Computed values

According to r²SCAN, interstitial H in a non-crystalline In-Ga-Zn mixed oxide (In:Ga:Zn = 1:2:1 by moles of metal) (averaged over samples) (remark: a learned potential made the glass; not checked against measurements; the RPA puts such levels lower in energy) has a position of the (+1/-1) defect level below the bottom of the conduction band (energetically most favourable site for each charge, hydride centres only at -1) of -0.84 eV and an E_C − ε(+1/-1) with each charge state at its lowest-energy site of -0.65 eV.
At the ωB97M-V//r2SCAN+rVV10 level, AlMe3 adsorbed on hydroxylated bixbyite Y2O3(111), with 3.1 bridging OH per nm² (undissociated, 0.52 molecules/nm²) (remark: not checked against measurements; counts from the monomer, though the vapour can be largely dimers) shows an adsorption energy E_ads (negative = exothermic) of -2.79 eV.
According to PBEsol ΔSCF on HSE06 geometries, an O atom (bonded to 2 Si at 1.59 Å with an angle of 166°; 6.0 Å into the amorphous SiO2 from the interface) in a stack of SiO2 on strain-free, (001)-oriented Si0.5Ge0.5 (remark: atoms' shifts narrowly missed their lab check; one small model of the interface; the alloy is an ordered stand-in) has an O 1s binding energy shift relative to the average inside the amorphous SiO2 of -0.03 eV, an O 1s BE shift due to initial-state effects, relative to the average BE inside the a-SiO2 layer of -0.21 eV and a ΔBE(O 1s) from final-state screening (vs. a-SiO2 interior average) of 0.18 eV.
At the r²SCAN level, Al substituting for Co at the Σ3 (112)[1-10] symmetric tilt grain boundary in fluorite CoSi2 (solute coverage of 0.96 nm⁻²) (remark: not checked against measurements) shows a segregation energy relative to the equivalent site in bulk CoSi2 (negative if bound), most stable site of -0.59 eV.